Computed values

a-WO3, reaction W-O + H2S → W-SH + H-O of one molecule with one W-O bond, at one 1.7 Å bond picked for a low product, with the attacked W bonded to 4 O, and the leaving O to 1 W; PBE0-D3(BJ) on r²SCAN+rVV10 geometries (remark: a learned potential made the glass; its cells are open ones, with large voids; the attacked bond doesn't fully break); theoretical zone-centre energy gap of the cell at the reaction's saddle point: 3.52 eV; theoretical Γ–Γ gap of the periodic cell in the product configuration: 3.76 eV